Formula	Space group	System	Functional	Density of electronic states g(E) within roughly 0.2 eV on either side of the Fermi level [states/eV per atom]
Ga2Sn2Bi intermetallic	P4/mbm, no. 127	(100) surface, 8.6 Å thick	LDA	0.462
La2AgF8	C2/m	(010) surface, 16.9 Å film	WC	0.432